Q: What does r²SCAN+rVV10 give for BiRbSiS4(10-2) (space group P21/c) (top layer Bi, then 2 S)?
A: The outer atoms move out from slab middle (Bi) is -0.33 Å.

Task: estimate the r²SCAN result for the (110) surface of Ho2NiSn6 (space group Cmmm) (ending in Sn over Ho).
Answer: outer atoms move out from slab middle (Sn) -0.06 Å

Task: estimate the r²SCAN result for Gd2ZnS2O14Te2(001) (space group P-1) (top layer Gd, then O).
Answer: outer atoms move out from slab middle (Gd) -0.51 Å

Q: What does r²SCAN give for the (100) surface of W3Mo (space group Fm-3m) (ending in half a plane of WMo over 2 W)?
A: The outer atoms move out from slab middle (W) is -0.27 Å and the outer atoms move out from slab middle (Mo) is -0.25 Å.